Formula	Space group	Case	Theory	Result	measured
zinc cyanamide	#194	-	DFT (LDA)	calculated lowest direct bandgap 1.697 eV	-
platinum(IV) sulfide	#166	at 4 GPa	DD-r2SCANH	calculated lowest direct bandgap 1.797 eV	-
BaAs2O6	#15	+0.75% uniaxial strain along [001]	DFT-HSE06	calculated lowest direct bandgap 4.974 eV; strain energy Es 0.306 meV atom⁻¹; σ (uniaxial, tension positive) 1.016 GPa	-
Ga5AsSb4	I-4	-	GLLB-SC	calculated lowest direct bandgap 0.302 eV	GaAs0.2Sb0.8 (alloy, F-43m): band gap 0.68 eV (polycrystal, 300 K, optical)